Crystal  System  Theory  Remark  E$_m$ for migration 10 Å away from the lowest-energy site [eV]
interstitial Y atom in Si-rich hydrogenated amorphous silicon nitride (a-SiN:H) containing 13 at.% H  q = +1, cell-to-cell mean  r2SCAN+rVV10 on r2SCAN geometries  not checked against measurements; the glass is a bond-switching model  3.55
an extra Ag atom in amorphous In2O3  charge +1, mean over cells  HSE06 on r2SCAN geometries  not checked against measurements; a learned potential made the glass; a lower path may be missing  1.75
indium interstitial in amorphous Ta$_3$N$_5$  q = +3, cell-to-cell mean  r2SCAN+rVV10 on r2SCAN geometries  not checked against measurements; a learned potential made the glass; a lower path may be missing  3.98
rhodium interstitial in amorphous Ga$_2$O$_3$  q = +2, cell-to-cell mean  r2SCAN+rVV10 on r2SCAN geometries  not checked against measurements; a learned potential made the glass; may be too low, as a lower state was found  3.32
an extra Ag atom in hydrogenated amorphous silicon carbide (SiC:H) with 42% H  charge 0, mean over cells  HSE06 on r2SCAN geometries  not checked against measurements; the glass is a bond-switching model; charge or spin leaves the guest in some cells  1.21
added Ti atom in a-SiCN:H (H content 21 at.%)  q = 0, cell-to-cell mean  HSE06 on r2SCAN geometries  not checked against measurements; the glass is a bond-switching model; a saddle is unconfirmed; the guest binds to a flaw of the glass in some cells; an electronic state is unsure; a lower path may be missing  4.22
an extra Rh atom in amorphous TiO2  charge +1, mean over cells  DD-PBE0 on r2SCAN geometries  not checked against measurements; a learned potential made the glass; an electronic state is unsure  2.17
iridium interstitial in amorphous HfAl$_2$O$_5$  q = 0, cell-to-cell mean  DD-PBE0 on r2SCAN geometries  not checked against measurements; a learned potential made the glass; a lower path may be missing; the glass settles at the lowest site, which raises the barrier  2.64
extra Mn atom in porous organosilicate glass (SiCOH) with two methyl groups to three Si  q = +1, cell-to-cell mean  PBEsol on r2SCAN geometries  not checked against measurements; the glass is a bond-switching model; a lower path may be missing  0.76
an extra Ca atom in amorphous Zr2Al2O7  charge +2, mean over cells  PBEsol on r2SCAN geometries  not checked against measurements; a learned potential made the glass; a lower path may be missing  4.08
rhodium interstitial in amorphous CaMgSi$_2$O$_6$  q = 0, cell-to-cell mean  r2SCAN  not checked against measurements; a learned potential made the glass; a lower path may be missing  1.96
interstitial Sn atom in Si-rich hydrogenated amorphous silicon nitride (a-SiN:H) containing 13 at.% H  q = 0, cell-to-cell mean  PBEsol on r2SCAN geometries  not checked against measurements; the glass is a bond-switching model; a lower path may be missing  4.09
an extra Co atom in amorphous SnO2  charge +3, mean over cells  r2SCAN+rVV10 on r2SCAN geometries  not checked against measurements; a learned potential made the glass; a lower path may be missing  2.72
interstitial Ge in OH-containing a-SiO$_2$ at one OH group per six Si  q = 0, cell-to-cell mean  HSE06 on r2SCAN geometries  not checked against measurements; the glass is a bond-switching model  3.08
iridium interstitial in amorphous La$_2$Hf$_2$O$_7$  q = 0, cell-to-cell mean  DD-PBE0 on r2SCAN geometries  not checked against measurements; a learned potential made the glass  2.13
single Ni interstitial in borosilicate glass containing four B per 15 Si atoms  q = 0, cell-to-cell mean  PBEsol on r2SCAN geometries  not checked against measurements; the glass is a bond-switching model  1.05
interstitial W atom in a-SiOₓ (x = 1.5)  q = +1, cell-to-cell mean  PBEsol on r2SCAN geometries  not checked against measurements; the glass is a bond-switching model  2.95
tin interstitial in amorphous ZrO$_2$  q = +4, cell-to-cell mean  r2SCAN+rVV10 on r2SCAN geometries  not checked against measurements; a learned potential made the glass; a saddle is unconfirmed; a lower path may be missing  4.63
an extra Rh atom in amorphous Zn2SiO4  charge 0, mean over cells  r2SCAN+rVV10 on r2SCAN geometries  not checked against measurements; a learned potential made the glass; a lower path may be missing; the glass settles at the lowest site, which raises the barrier  2.08
silver interstitial in amorphous HfSiO$_4$  q = +1, cell-to-cell mean  HSE06 on r2SCAN geometries  not checked against measurements; a learned potential made the glass  1.39
extra W atom in porous organosilicate glass (SiCOH) with two methyl groups to three Si  q = 0, cell-to-cell mean  r2SCAN+rVV10 on r2SCAN geometries  not checked against measurements; the glass is a bond-switching model; a saddle is unconfirmed; a lower path may be missing; charge or spin leaves the guest in some cells; an electronic state is unsure  4.83
silver interstitial in methylated silica glass (SiCOH) with two methyls per three silicon atoms  q = 0, cell-to-cell mean  PBEsol on r2SCAN geometries  not checked against measurements; the glass is a bond-switching model  0.21
silver interstitial in amorphous TiO$_2$  q = +1, cell-to-cell mean  DD-PBE0 on r2SCAN geometries  not checked against measurements; a learned potential made the glass; a lower path may be missing  1.72
added Ir atom in a-SiCN:H (H content 39 at.%)  q = +1, cell-to-cell mean  DD-PBE0 on r2SCAN geometries  not checked against measurements; the glass is a bond-switching model; a lower path may be missing; an electronic state is unsure  3.75